DFT results

| crystal | space group | theory | remark | result |
|---|---|---|---|---|
| CrFe7 | Fm-3m, cubic | r2SCAN | - | net spin moment 1.93 μB/atom |
| PrCo3Ga2 | P6/mmm, hexagonal | r2SCAN | metallic, and in good metals electrons carry most of the heat | ratio of bulk to shear moduli (K/G) 2.55; longitudinal wave velocity 4.70 km/s; shear sound velocity 2.39 km/s; average speed of sound 2.67 km/s; θ_D 319 K; theoretical minimum κ_L 0.85 W/m-K |
| La6CTe5 | C2/m, monoclinic | r²SCAN+rVV10 | - | elastic constant C11 100 GPa; elastic constant C12 35.4 GPa; elastic constant C13 48.6 GPa; elastic constant C22 99.3 GPa; elastic constant C23 46.8 GPa; elastic constant C33 83.5 GPa |
| ZnCo3Fe8O16 | P-4m2, tetragonal | r²SCAN+U | - | ratio of bulk to shear moduli (K/G) 2.53; longitudinal wave velocity 7.35 km/s; shear sound velocity 3.74 km/s; average speed of sound 4.19 km/s; θ_D 565 K; theoretical minimum κ_L 1.7 W/m-K |
| AlNbO4 | F-43m, cubic | r²SCAN + spin-orbit coupling | - | valence-band spin splitting 0.00 meV; spin-orbit-induced spin splitting in the conduction band 6 meV; SOC-induced spin-splitting parameter α (conduction band) 0.09 eV Å |
| La2YPd4Ge3 | P-4m2, tetragonal | r2SCAN | - | 5d-projected local density of states at the Fermi level per eV per lanthanum atom 1.01; 4f-projected local density of states at the Fermi level per eV per lanthanum atom 0.13; 4d-projected local density of states at the Fermi level per eV per yttrium atom 0.81; 4d-projected local density of states at the Fermi level per eV per palladium atom 0.36; 4s-projected local density of states at the Fermi level per eV per germanium atom 0.040; 4p-projected local density of states at the Fermi level per eV per germanium atom 0.71 |
| CoTaNbO6 | P42nm, tetragonal | r²SCAN+U | - | hole effective mass in the ab plane 4.3 mₑ; hole mass parallel to the c-axis 11 mₑ |
| Ag4TiS4 | I-42m | r²SCAN shifted to the HSE06 gap | - | long-wavelength refractive index 2.61; clamped-ion dielectric permittivity ε(∞) 6.80; index of refraction n for 589 nm light 2.88; long-wavelength refractive-index anisotropy 0.074; birefringence at 589 nm 0.071; direct optical absorption onset E_onset at 1 μm⁻¹ 2.72 eV |
| Li2AuIn | F-43m, cubic | r2SCAN | - | optical dielectric constant (real part, 633 nm) -14; imaginary part of the dielectric function at 633 nm 3.2 |
| Cr2Ti6O15 | P-1, triclinic | r²SCAN+U | - | b-axis hole effective mass 9.2 mₑ |
| BaMg2In2 | P4/nmm, tetragonal | r2SCAN | - | mean Bader basin volume V_Bader of Ba 31.0 Å^3; mean Bader basin volume V_Bader of Mg 10.8 Å^3; mean Bader basin volume V_Bader of In 48.4 Å^3 |
| YZrRh2 | P4/mmm, tetragonal | r2SCAN | - | volume-normalized absorption cross section of a small nanosphere in water (400–700 nm) 17 μm²/μm³; volume-normalized absorption cross section of a small nanosphere in water (700–1350 nm) 7.1 μm²/μm³ |
| Hf2CoP2 | P63/mmc, hexagonal | r2SCAN | - | absolute value of the spin moment μ_S at the Co site (SOC included) 0.69 μ_B |
| CaMg11Zn | C2/m, monoclinic | r2SCAN | - | electric field gradient V_zz at Ca 0.56 ×10²¹ V/m²; (V_xx − V_yy)/V_zz at the Ca site 0.63; abs(C_Q) for Ca 0.551 MHz; highest NQR transition frequency for Ca 0.113 MHz; electric field gradient V_zz at Zn -1.45 ×10²¹ V/m²; (V_xx − V_yy)/V_zz at the Zn site 0.05 |
| AuIn8Bi2 | C2/m, monoclinic | r2SCAN | - | electronic density of states at the Fermi level N(E_F) 0.41 per eV per atom |
| Mg2Pt3Al | P-3m1, trigonal | r2SCAN | - | electronic density of states at the Fermi level N(E_F) 0.37 per eV per atom |
| Rh2VAl | P4/mmm | r2SCAN | - | E_f -0.78 eV/atom |
| La7Os4C9 | C2/m, monoclinic | r2SCAN | metallic, and in good metals electrons carry most of the heat | ratio of bulk to shear moduli (K/G) 2.27; longitudinal wave velocity 4.54 km/s; shear sound velocity 2.39 km/s; average speed of sound 2.67 km/s; θ_D 302 K; theoretical minimum κ_L 0.75 W/m-K |
| SrCu2F6 | C2/m, monoclinic | r2SCAN | - | elastic constant C11 78.8 GPa; elastic constant C12 43.4 GPa; elastic constant C13 49.3 GPa; elastic constant C22 123 GPa; elastic constant C23 49.7 GPa; elastic constant C33 73.1 GPa |
| V2FeB2 | Immm, orthorhombic | r2SCAN | - | average Bader charge of V 1.14 e; average Bader charge of Fe -0.21 e; average Bader charge of B -1.04 e |
| SrCaV2O6 | Pmc21, orthorhombic | r²SCAN+U | - | electron density-of-states effective mass 1.2 mₑ; electron effective density of states (Nc) at 300 K 3.3e+19 per cm³; energy distance to the next-lowest conduction band with the same spin orientation 0.61 eV; effective mass (holes) 4.5 mₑ; hole DOS effective mass 10 mₑ; effective DOS N_v (T = 300 K) 8.4e+20 per cm³ |
| K3TlU2Te6 | C2/m, monoclinic | r²SCAN+rVV10 | - | energy above the convex hull 24 meV/atom; E_coh 3.75 eV/atom; mass density 5.81 g/cm3; E_form (SOC) -1.061 eV/atom |
| MgAl2VO6 | P1, triclinic | r²SCAN+U | - | electron density-of-states effective mass 8.0 mₑ; electron effective density of states (Nc) at 300 K 5.7e+20 per cm³; energy distance to the next-lowest conduction band with the same spin orientation 0.09 eV; energy separation to the opposite-spin conduction band minimum 0.77 eV; effective mass (holes) 13 mₑ; hole DOS effective mass 13 mₑ |
| LaMgAg4 | F-43m | r2SCAN | - | volume 21.2 Å³/atom |
| AgAuTe | F-43m | r2SCAN | - | shortest Ag–Au bond length 2.85 Å; shortest Au–Te bond length 2.85 Å |
| SrPuRuO6 | P-31c, trigonal | r²SCAN+U | - | abs(C_Q) for Ru 10.5 MHz; highest NQR transition frequency for Ru 3.06 MHz; electric field gradient V_zz at O 5.85 ×10²¹ V/m²; (V_xx − V_yy)/V_zz at the O site 0.85; abs(C_Q) for O 3.62 MHz; highest NQR transition frequency for O 0.981 MHz |
| MgHfIrAl | F-43m | HSE06 | - | theoretical minimum vertical gap between the valence and conduction bands 1.94 eV; theoretical band gap including spin-orbit coupling 1.52 eV; theoretical lowest direct bandgap including spin-orbit interaction 1.87 eV |
| Y5IrZn4 | P4/mmm, tetragonal | r2SCAN | - | imaginary part of the dielectric constant due to interband transitions at 0.5 eV 44; imaginary part of the dielectric constant due to interband transitions at 0.75 eV 16; imaginary part of the dielectric constant due to interband transitions at 1 eV 13; imaginary part of the dielectric constant due to interband transitions at 1.25 eV 16; imaginary part of the dielectric constant due to interband transitions at 1.5 eV 20; imaginary part of the dielectric constant due to interband transitions at 2 eV 14 |
| RhSnIrO6 | P42nm, tetragonal | r2SCAN | - | electron occupation of the 5d subshell per iridium atom 6.5; barycentre of the filled part of the Ir 5d band referenced to the Fermi energy -4.00 eV; electron occupation of the 2p subshell per oxygen atom 4.9; barycentre of the filled part of the O 2p band referenced to the Fermi energy -4.56 eV |
| Cs2ZnPb | Cmcm, orthorhombic | r2SCAN | - | average Bader charge of Cs 0.66 e; average Bader charge of Zn -0.23 e; average Bader charge of Pb -1.10 e |
| Nb3Co8Al | P3m1, trigonal | r2SCAN | - | (ρλ)_max (worst transport axis) 17.1 ×10⁻¹⁶ Ω m²; spin polarization P of the electric current -4 % |
| YAu2In | P63/mmc, hexagonal | r2SCAN | - | DOS(E_F) (with SOC) 0.46 per eV per atom |